With revPBE, we obtain for Cd₃STe₂ [P3̄m1] a density of states within about 0.2 eV of the Fermi level of 0.260 states/eV per atom.

Calculations on SrPt2As2 [P4/nmm] (-1.6% biaxial strain in the (100) plane) with PBEsol yield a density of states within about 0.2 eV of the Fermi level of 0.545 states/eV per atom and a mean in-plane stress, positive in tension of -2.312 GPa.

With PBE+D3, we obtain for NaCl-type cerium mononitride a density of states within about 0.2 eV of the Fermi level of 1.355 states/eV per atom and a mean Fermi velocity of 2.121 10⁵ m/s.

Calculations on SiSn [I-4m2] with BLYP (remark: doubtful) yield a density of states within about 0.2 eV of the Fermi level of 0.070 states/eV per atom.